DFT-HSE06 run on Pd3Ag2Sn (P2/m), (001) surface, 6.9 Å film finished: work function Φ = 4.52 eV
MGGAC run on Li2TeCl6 (P-31m), neutral Cl vacancy, 27-atom cell finished: total spin moment per cell = 1.002 Bohr magnetons, largest atomic spin magnetic moment = 0.398 Bohr magnetons
DFT-r2SCAN run on Y2PtTe, film, in (11-20) orientation,, about 10 Å thick (on the ordered crystal's own axes), with Sn for the outermost Pt finished: calculated energy gap = 0.00 eV
DFT-HSE06 run on PdSnS (P213, cubic), (0 0 1)-oriented surface, 9.2 Å film finished: surface energy per unit area = 0.58 J/m²
LDA (VWN) run on ScPt2Zn2Ga2 (R-3m), (0001) surface, 6.9 Å film (remark: doubtful: it includes the strain energy of another functional's geometry) finished: surface energy per unit area = 1.41 J/m²
DFT-r2SCAN run on Fe5Ir (Cmmm, orthorhombic), (0 1 0)-oriented surface, 8.6 Å film finished: net magnetic moment μ = 2.66 μB per atom
HSE06+D3(BJ) run on Nb2SSeTe2 (P3m1, trigonal), neutral antisite Se on the Te sublattice (site 1 of 2), 24-atom cell (remark: doubtful: the cells may differ in a second way, such as a distortion that only some of them made, so their differences needn't come from the stated change) finished: N(E) within ~0.4 eV of E_F = 0.421 states/eV per atom
DFT (LDA) run on Sn2GeSeTe2 (P3m1, trigonal), Bi replacing Se (next to 6 Sn), 1 in 6 (remark: doubtful: it includes the strain energy of another functional's geometry) finished: substitution energy = 1.24 eV